DFT results

| Formula | Space group | Case | Method | Remark | Result |
|---|---|---|---|---|---|
| Co | Fm-3m | (111) surface, 10.0 Å film | PBEsol | - | density of states within about 0.2 eV of the Fermi energy 1.124 states/eV per atom; spin polarisation in the vicinity of the Fermi level -73.50 %; highest spin moment of any atom 1.728 μB |
| AuPd | - | (001) slab, about 12 Å thick ({111} on the underlying cubic axes), with Ni for the outermost Pd | WC | - | density of states within about 0.2 eV of the Fermi energy 1.120 states/eV per atom; spin polarisation in the vicinity of the Fermi level -62.55 %; highest spin moment of any atom 0.683 μB |
| Na3Sn | I4/mmm | (100) surface, 4.8 Å film | PBEsol | doubtful | density of states within about 0.2 eV of the Fermi energy 0.520 states/eV per atom |
| SnSb | P4/mmm | - | PW91 | - | density of states within about 0.2 eV of the Fermi energy 0.571 states/eV per atom |